First-principles data

r2SCAN+rVV10 run on (0001) surface of cobalt with one adatom, added Co atom (originally bonded to 3 Co) carrying 4 CO, in-plane supercell area: 1.31 nm2 (remark: a state may be metastable) finished: number of surface bonds retained by the Co atom = 4